| compound | symmetry | case | functional | result |
|---|---|---|---|---|
| CuFe2Pd4Pt | Cmmm, #65 | at 12 GPa | DFT-r2SCAN | density of states N(E) averaged over approximately EF ± 0.2 eV 0.489 states/eV per atom; spin polarization ratio near the Fermi energy -36.81 %; maximum spin magnetic moment on a single atom 3.479 Bohr magnetons |
| Ag2AuSe4TiTl | P-42m, #111 | - | MACE-MPA-0 (machine-learned potential) | formation energy from the elements -0.46 eV per atom |
| CuSbSn2 | R3m, #160 | - | DFT-HSE06 | formation energy from the elements 0.14 eV per atom |
| Be2CdO4Zn | P3m1, #156 | - | r2SCAN+D3(BJ)-ATM | harmonic mean of the directional hole effective masses 1.097 m0 |